When the (20-21) surface of hexagonal TmIrSn (P-62m) is calculated with r²SCAN, the surface energy γ is 1.39 J m-2.